Calculated properties

Within PET-OMat-S (machine-learned potential), neutral V(Te) (5-fold site) in ScTaGe2Te2 in P4mm (24-atom cell, from the pure elements) is found to have a formation enthalpy of 2.22 eV. C substituting for N (next to 2 Ge and 1 Si) in Ge3Si3N8 in R3 (1 in 16) was studied in DFT (PBE), where its substitution energy equals 2.42 eV.